* α-quartz SiO2(10-10) with 7.6 vicinal silanols per nm², etch step (*O)SiF3 + HF(g) + NH3(g) → *OH + NH3(g) + SiF4(g) (HF breaking the last Si-O back bond, with NH3 as the proton's relay; once the site has reacted with 2 HF), 1.31 nm² cell: HSE06-D3(BJ)//r2SCAN+rVV10 (remark: not checked against measurements; a better way to the gas may need less) E<sub>des</sub> (both gaseous products together) 1.05 eV
* hydroxylated c-In<sub>2</sub>O<sub>3</sub>(111) (bixbyite) with 3.4 bridging OH per nm², etch step *In + *OH + HF(g) + NH3(g) → *In-F + H2O(g) + NH3(g) (HF turning OH into H2O, with NH3 as the proton's relay), simulation cell of 1.78 nm²: r2SCAN+rVV10 (remark: not checked against measurements; a better way to the gas may need less; includes a rearrangement after desorption) E<sub>des</sub> (both gaseous products together) 1.86 eV